| formula | symmetry | observed | theory | remark | result |
|---|---|---|---|---|---|
| CaRuIn4 | Cmcm | - | r2SCAN meta-GGA | - | worst-axis ρ_0λ 21.1 ×10⁻¹⁶ Ω m² |
| NdZnIn intermetallic | P63/mmc, No. 194 | - | r2SCAN meta-GGA | - | elastic stiffness constant C11 146 GPa; elastic stiffness constant C12 38.3 GPa; elastic stiffness constant C13 39.7 GPa; elastic stiffness constant C33 81.6 GPa; elastic stiffness constant C44 55.3 GPa |
| silver ruthenium oxide (AgRuO3) | Pmmm, No. 47 | - | r2SCAN meta-GGA | - | worst-axis ρ_0λ 20.6 ×10⁻¹⁶ Ω m² |
| TaNbIr2 | P4/mmm | - | r2SCAN meta-GGA | - | average Bader charge of Ta 1.30 e; average Bader charge of Nb 1.23 e; average Bader charge of Ir -1.27 e |
| ScFe4Zn intermetallic | F-43m, No. 216 | - | r2SCAN meta-GGA | - | unscreened plasma frequency 3.68 eV; square root of the mean-square Fermi velocity 4.18 ×10⁵ m/s; ρ_0λ product 18.6 ×10⁻¹⁶ Ω m²; transport spin polarisation 64 % |
| uranium iron germanide (U3Fe2Ge7) | Cmmm, No. 65 | - | r2SCAN meta-GGA | - | N_6d(E_F) of U in states/(eV·U atom) 0.32; N_5f(E_F) of U in states/(eV·U atom) 1.21; N_3d(E_F) of Fe in states/(eV·Fe atom) 0.71; N_4s(E_F) of Ge in states/(eV·Ge atom) 0.022; N_4p(E_F) of Ge in states/(eV·Ge atom) 0.13 |
| yttrium hafnium germanide (YHfGe) | I4/mmm, No. 139 | - | r2SCAN meta-GGA | - | V_zz(Ge) -0.28 ×10²¹ V/m²; EFG asymmetry parameter η at the Ge site 0.00; modulus of the germanium nuclear quadrupole coupling e²Qq/h 1.34 MHz; highest pure quadrupole resonance frequency of germanium 0.223 MHz |
| Sc3Ru3SiAs2 | P-62m | - | r2SCAN meta-GGA | - | electronic density of states at the Fermi level N(E_F) 0.26 per eV per atom |
| Gd4Ni6Al23 intermetallic | C2/m, No. 12 | - | r2SCAN meta-GGA | - | normalized volume derivative of the magnetic moment, (V/M)(dM/dV) 0.05; inverse volume compressibility 104 GPa |
| Ta6VAl intermetallic | Pm-3, No. 200 | - | r2SCAN meta-GGA | - | number of 5d electrons per tantalum atom in filled states 4.1; occupied Ta 5d band centre relative to E_F -1.85 eV; number of 3d electrons per vanadium atom in filled states 3.8; occupied V 3d band centre relative to E_F -1.24 eV; number of 3p electrons per aluminum atom in filled states 2.5; occupied Al 3p band centre relative to E_F -2.86 eV |
| C6H5AlO6P2 | P21/c, No. 14 | - | r2SCAN+rVV10 | - | V_zz(Al) -1.00 ×10²¹ V/m²; EFG asymmetry parameter η at the Al site 0.39; modulus of the aluminum nuclear quadrupole coupling e²Qq/h 3.56 MHz; highest pure quadrupole resonance frequency of aluminum 1.04 MHz |
| double perovskite Ba2DySbO6 | - | density 7.259 g/cm³ (cubic) | r2SCAN meta-GGA | 4f levels left out | convex hull distance ΔE_hull 0.0 meV atom⁻¹; density ρ 7.25 g cm⁻³; SOC-corrected formation energy -2.956 eV per atom |
| Ba3Zn9Al2 intermetallic | Immm, No. 71 | - | r2SCAN meta-GGA | - | incompressibility 39 GPa |
| FrK2I3 | P-3m1 | - | r2SCAN+rVV10 shifted to the HSE06 gap | - | n_⊥c (λ = 589 nm) 1.77; n_c(589 nm) 1.78 |
| zirconium beryllium silicide (ZrBeSi) | P63/mmc, No. 194 | - | r2SCAN meta-GGA | metallic, and in good metals electrons carry most of the heat | Wiedemann–Franz electronic thermal conductivity at 300 K 51 W/(m K); Pugh's ratio B/G 1.18; longitudinal acoustic velocity 7.94 km s⁻¹; transverse elastic wave velocity v_t 5.02 km s⁻¹; Debye velocity 5.52 km s⁻¹; Debye temperature 673 K; κ_L,min 1.7 W/(m K) |
| lithium thallium manganese chloride (LiTlMn2Cl6) | C2/c, No. 15 | - | r2SCAN+U+rVV10 | - | total magnetic moment per atom 0.00 μB per atom |